Calculated properties

## InAl2P3 (P3m1), -3.6% biaxial strain in the (0001) plane
hybrid DFT (HSE06) results
calculated band gap: 1.49 eV

## ZrSi₅N₈ (Pm), -1.5% biaxial strain in the (010) plane
GFN1-xTB (tight binding) results
calculated band gap: 1.64 eV

## Al₄PAs₂Sb (I4̄2m)
hybrid DFT (HSE06) results
calculated band gap: 1.84 eV

## NbHfCaLiO₆ (F4̄3m)
HSE06@PBE results
calculated band gap: 4.46 eV